Calculated properties

According to DFT-HSE06, a (100) slab of Cs$_{2}$IrFCl$_{5}$ in I4mm (t$_{film}$ = 7.1 Å) has an ionization energy of 7.0 eV.
According to DFT-PBEsol, Heusler NbCo$_{2}$Al in Fm$\bar{3}$m (remark: doubtful) has a near-E$_{F}$ spin polarization of 9.79 %.
At the rVV10 level, a sheet of Ta2WMoO11 in R3m (1 layer) (remark: doubtful) shows an E$_{vac}$ − E$_{CBM}$ of 6.1 eV.
At the PET-OMAD-S (machine-learned potential) level, ordered In$_{0.25}$Ga$_{0.75}$As$_{0.5}$Sb$_{0.5}$ in Cmm2 shows a Hill-averaged shear modulus G$_{H}$ of 28.13 GPa, a VRH Young's modulus of 71.51 GPa, a ν$_{VRH}$ of 0.271 and a H$_{V}$ (empirical estimate) of 4.248 GPa.